crystal  symmetry  case  functional  WF [eV]  experiment
monoclinic CuRhS₂O₈  C2/m, No. 12  (101̄)-oriented surface, terminated by 3 O over O  r2SCAN  6.58  -
tetragonal Ti₂La₃O₇  I4/mmm, No. 139  (101)-oriented surface, terminated by O over La, O and TiO  r2SCAN  1.62  -
YSn2  Cmcm  (010) surface, ending in Y over Sn  r2SCAN  2.76  -
L21 AlFeCo₂  -  (111)-oriented surface, terminated by a half layer of Co over Fe  r2SCAN  4.10  -
orthorhombic FeV₂Ge  Ama2, No. 40  (011)-oriented surface, terminated by a half layer of Fe over VFeGe  r2SCAN  4.06  -
tetragonal PbTe₃  P4/mmm, No. 123  (110)-oriented surface, terminated by PbTe₃ over PbTe₃  r2SCAN+rVV10  4.60  -
orthorhombic WTi  Amm2, No. 38  (011)-oriented surface, terminated by Ti over Ti and 2 W  r2SCAN  3.29  -
Sr2As  I4/mmm  (101) surface, ending in half a plane of Sr over Sr and As  r2SCAN+rVV10  2.69  -
Ca2Cu2Al3  C2/m  (20-1) surface, ending in half a plane of Ca over Al  r2SCAN  2.96  -
monoclinic Al₁₃Os₄  C2/m, No. 12  (001)-oriented surface, terminated by Al over Al and Al  r2SCAN  3.99  -
rhombohedral GaCr  R3̄m, No. 166  (101̄1)-oriented surface, terminated by Cr over Cr₂Ga  r2SCAN  3.89  -
monoclinic V₃S₄  C2/m, No. 12  (100)-oriented surface, terminated by S over V  r2SCAN  5.89  -
hexagonal SnAuNd  P6₃mc, No. 186  (101̄2)-oriented surface, terminated by a half layer of Au over Sn  r2SCAN  4.05  -
cubic Cr₂InSe₄  Fd3̄m, No. 227  (100)-oriented surface, terminated by a half layer of In over 2 Se  r2SCAN  4.58  -
SrNi2Si2  Cmcm  (001) surface, ending in half a plane of Sr over Si  r2SCAN  1.68  -
WRu3  P-6m2  (0001) surface, ending in Ru over W  r2SCAN  4.50  -
FeSb2  Pnnm  (110) surface, ending in Sb over Sb and 2 Fe  r2SCAN  4.64  -
Ni2NbSn  Fm-3m  (100) surface, ending in 2 Ni over NbSn  r2SCAN  4.79  -
hexagonal Ni₇Co  P6̄m2, No. 187  (101̄0)-oriented surface, terminated by 2 Ni over CoNi  r2SCAN  4.79  -
monoclinic Y₄C₇  P2₁/c, No. 14  (010)-oriented surface, terminated by Y over Y and C  r2SCAN  3.51  -
rhombohedral Y₈C₃O  R3̄m, No. 166  (011̄5)-oriented surface, terminated by 2 Y over 2 C  r2SCAN+rVV10  3.11  -
tetragonal Ni₄Fe  I4/m, No. 87  (110)-oriented surface, terminated by Ni over Ni and Fe  r2SCAN  4.34  Ni4Fe (Fm-3m): work function 5 eV
hexagonal AgZr₅Sb₃  P6₃/mcm, No. 193  (101̄0)-oriented surface, terminated by Sb over Zr  r2SCAN  4.08  -
hexagonal Nb₃PbS₆  P6₃/mcm, No. 193  (101̄0)-oriented surface, terminated by NbS₂ over PbNbS₂  r2SCAN  4.31  -